Simulation summary

| compound | space group | system | functional | remark | result |
|---|---|---|---|---|---|
| bare Ge(111), with adatoms and rest atoms (2×2) | - | etch step CH3Cl(g) → CH3 (on 1 Ge) + Cl (on 1 Ge) (CH3Cl breaking its C-Cl bond), simulation box with 1.66 nm² in-plane area | transition-state theory on r2SCAN+rVV10 | not checked against measurements | log10 of the forward rate per vacant site (s⁻¹) from the gas at a reactant partial pressure of 1 Torr and 25 °C -4.0; log10 of the forward rate per vacant site (s⁻¹) from the gas at a reactant partial pressure of 1 Torr and 250 °C -1.3; log10 of the forward rate per vacant site (s⁻¹) from the gas at a reactant partial pressure of 1 Torr and 600 °C 0.3; log10 of the rate constant in s⁻¹ for passage from the adsorbed state through the TS at 25 °C 0.1; log10 of the rate constant in s⁻¹ for passage from the adsorbed state through the TS at 250 °C 5.0; log10 of the rate constant in s⁻¹ for passage from the adsorbed state through the TS at 600 °C 7.6 |
| 2H-WS2 | P63/mmc | N on S's site next to Ta on W's site, 2H polytype, at the measured lattice, charge -1, Cs symmetry | PBEsol | - | average distance between the defect N atom and 2 neighboring W atoms 2.004 Å |
| orthorhombic Si2N2O (disilicon dinitride oxide) | Cmc2_1, no. 36 | complex of a nitrogen-on-oxygen antisite and a nitrogen-on-oxygen antisite, charge -1, spin 1/2, about Cs symmetry, nucleus: Si with 1 O at 1.62 Å and 3 N at 1.72 to 1.73 Å, 3.14 Å from the atom with the most spin, mean of 2 alike | PBEsol on HSE06 geometries | this charge is never the stable one | integrated spin magnetization in the atom's Voronoi volume 0.000 electrons |
| amorphous Ga2O3 | - | O atom (bonded to 3 Ga; 3.05 Å from the defect) at interstitial H (charge +1; as a hydroxyl; nearest metals Ga at 2.4 Å, Ga at 2.5 Å, Ga at 3.0 Å, Ga at 3.1 Å and Ga at 3.2 Å) | r2SCAN | not checked against measurements; a learned potential made the glass; without the cell's charged background, about 0.2 eV higher per unit of positive charge; with the core hole its sign may differ | initial-state O 1s core-level binding energy shift relative to the O average in the defect-free film 0.23 eV; defect-induced initial-state shift in the O 1s binding energy of the same atom 0.18 eV |
| amorphous In-Ga oxide (In:Ga = 1:1) | - | In atom (bonded to 6 O; 3.47 Å from the defect) at an O vacancy holding one H (charge -1; as H on metal; the missing O was bonded to 2 In and 1 Ga; nearest metals Ga at 1.9 Å, In at 2.3 Å, In at 2.5 Å, In at 3.6 Å and Ga at 3.7 Å) | r2SCAN | not checked against measurements; a learned potential made the glass; it may ionize in a larger cell; metals trap two of the electrons, and in HSE06 such forms are almost never as stable as charge +1; without the cell's charged background, about 0.2 eV higher per unit of positive charge; with the core hole its sign may differ | initial-state In 1s core-level binding energy shift relative to the In average in the defect-free film 0.30 eV; defect-induced initial-state shift in the In 1s binding energy of the same atom 0.08 eV |
| decomposition of Si3H8* to SiH3SiH2* + SiH3* on C54-structured TiSi2(111) with Si termination and a precoverage of 15.4 F/nm² | - | slab area 1.36 × 10⁻¹⁴ cm² per cell | harmonic transition-state theory on r2SCAN+rVV10//rev-vdW-DF2 | the same calculation in rev-vdW-DF2 missed its lab check on clean surfaces' barriers; the surface itself rearranges; the layer rearranges into a lower form than its reference; an adsorbed state may be short-lived; it may split as it lands; the layer has a lower arrangement that the search missed; counts from the reactant's rearranged layer; the top may be too high, as its layer is in a higher form than the reactant's; may include a further rebuilding of the surface; only an estimate, as no saddle converged | log10 of the rate constant of the forward reaction in s⁻¹ at 200 °C -18.6; log10 of the rate constant of the forward reaction in s⁻¹ at 300 °C -13.6; log10 of the rate constant of the forward reaction in s⁻¹ at 400 °C -10.1 |
| a-In–Ga–Zn–O with cation ratio In:Ga:Zn = 5:1:6 | - | In atom (bonded to 5 O and 1 H; to 5 O without the defect; 2.01 Å from the defect) at interstitial H (charge -1; as H on metal; nearest metals Zn at 1.6 Å, Zn at 1.9 Å, In at 2.0 Å, Zn at 2.2 Å and In at 3.4 Å) | LAK on r2SCAN geometries | such values missed their lab check, which had only other elements; a learned potential made the glass; usually not the lowest form at this charge | ¹¹⁵In C_Q 172 MHz |
| hexagonal AlTi2C | P6_3/mmc, no. 194 | palladium diffusion by exchange with a vacancy, substitutional on the Al site, paired with V_Al | RPBE on r2SCAN geometries | the same calculation in r2SCAN missed its lab check; diffusion in real samples may be far faster | activation energy for diffusion including the vacancy formation energy relative to bulk aluminum 3.45 eV |
| AlAs (aluminum arsenide) | - | complex of substitutional carbon on the arsenic site and an arsenic vacancy defect, charge 0, Cs symmetry, local vibrational mode: the 10th highest of 11 found about its light atoms, mostly of atoms other than the defect's C, in a phonon gap | r2SCAN | its lab check passed, but had no case like this; the defect has a further local mode, which wasn't calculated | harmonic frequency 260 cm^-1; harmonic LVM frequency (defect carbon as ¹³C instead of ¹²C) 258 cm^-1 |
| NiAl | Pm-3m | randomly placed Sn atoms on Al sites, 11.8 per 100 lattice sites, or 24% of the Al sites, atoms at rest, averaged over directions | PBEsol + Kubo-Greenwood | - | electrical resistivity in the T → 0 limit 9.4 μΩ·cm; concentration-normalised residual resistivity of the defects 0.80 μΩ cm per % of sites |
| monoclinic (P21/c) ZrO2 with Ga on 12.5% of the cation sites and compensating vacancies on 3.12% of the O sites | - | clamped to the polar phase's (001) plane at 0% biaxial strain, in its own lowest orientation, one quasi-random Zr28Ga4O62 cell | HSE06 on r2SCAN+rVV10 geometries | not checked against measurements; the polar phase is strongly distorted | energy relative to the polar orthorhombic Pca2_1 film -20.5 meV per formula unit |
| α-cristobalite SiO2(101) slab bearing 4.9 single silanols (≡Si-OH) per square nanometer of surface | - | band of the La-O stretch of OH bonded to La (one mode per cell) at the reacting site before the step La-O-H* + HfCl4 → La-O-HfCl3* + HCl (earlier: LaCp3 binds at O-H and loses Cp as CpH, then H2O replaces the grafted group's Cp with OH, releasing CpH (twice)), computational cell 1.6 nm² in area | PBEsol | not checked against measurements; other bonds also changed, which the equation doesn't show; less sure, as it couples to atoms that were held; rough, from few k-points | sum of the two in-plane components of the infrared intensity per cell 19 km/mol |